Calculated properties

Crystal, Symmetry, Theory, Result
KMnSb, No. 129, r2SCAN + SOC, magnetic anisotropy constant 0.80 MJ/m³; magnetic anisotropy energy 0.43 meV per magnetic atom
Sn5As4Se, No. 12, r²SCAN, states at the Fermi level per eV per atom of its element (Sn 5s) 0.19; states at the Fermi level per eV per atom of its element (Sn 5p) 0.23; states at the Fermi level per eV per atom of its element (As 4s) 0.029; states at the Fermi level per eV per atom of its element (As 4p) 0.42; states at the Fermi level per eV per atom of its element (Se 4p) 0.34
AsSeBr, No. 11, r2SCAN+rVV10 shifted to the HSE06 gap, theoretical onset above band gap 0.14 eV; onset of direct absorption at 10 per μm 2.35 eV; direct absorption at 589 nm 6.0 per μm; efficiency of an ideal solar cell 0.5 μm thick by direct absorption 25.5 %
VCr3, No. 71, r²SCAN, mean interband ε2 from 800 to 2500 nm 9.9